Computed values

According to vdW-DF2, the (11-20) surface of Mn2SSe in P3m1 (4.0 Å film) (remark: not the ground state) has an electron affinity of 4.77 eV.

At the DFT-HSE06 level, a (11-20)-oriented surface of SnSi2Ge3 in P3m1 (d_slab = 6.0 Å, hydrogen termination) shows an electron affinity of 2.97 eV.

According to DFT-r2SCAN, a (11-20)-oriented surface of NbSi2C3 in P3m1 (film thickness 6.3 Å) has an electron affinity of 4.09 eV.

At the HSE06@PBE level, a (0001)-oriented surface of corundum-type In2S3 (film thickness 8.8 Å) shows an electron affinity of 4.78 eV.

At the DFT-PBE level, the (001) surface of PdTe2 in Pa-3 (6.6 Å film) shows an electron affinity of 4.63 eV.

According to optB88-vdW, a (11-20)-oriented surface of AlGaNAs in P3m1 (film thickness 5.4 Å) has an electron affinity of 4.92 eV.

According to HSE06@PBE, a (100)-oriented surface of Al2SeS in Pmn2_1 (film thickness 5.6 Å) has an electron affinity of 4.13 eV.

At the TPSS level, a (010)-oriented surface of Al5GaP2As4 in Cm (film thickness 18.0 Å) shows an electron affinity of 4.30 eV.

According to PBE+D3(BJ), a two-dimensional crystal of Mo2WS6 in Cm (layer number N = 1) has an electron affinity of 4.09 eV.

At the DFT-HSE06 level, a (010)-oriented surface of loellingite FeAs2 (film thickness 17.6 Å) (remark: doubtful: the step to a band edge, which was taken from another method's bands, may not hold here) shows an electron affinity of 4.72 eV.

At the DFT (LDA) level, a (11-20)-oriented surface of wurtzite MgO in P6_3mc (film thickness 9.9 Å) shows an electron affinity of 2.97 eV. As measured, MgO (Fm-3m) has an electron affinity of 1.2 eV.

At the PW91 level, a (010)-oriented surface of TaBa2LaO6 in C2/m (film thickness 12.1 Å) shows an electron affinity of 1.94 eV.

According to DFT-HSE06, a two-dimensional crystal of SnGeTeSe (remark: doubtful) has an electron affinity of 3.49 eV.

At the DFT (LDA) level, a two-dimensional crystal of GeSe shows an electron affinity of 3.71 eV.

According to HSE06@PBE, a two-dimensional crystal of Ga8Se5S3 (remark: doubtful) has an electron affinity of 3.39 eV.

According to rev-vdW-DF2, a sheet of ZrSe3 in P21/m (1 layer) has an electron affinity of 5.20 eV.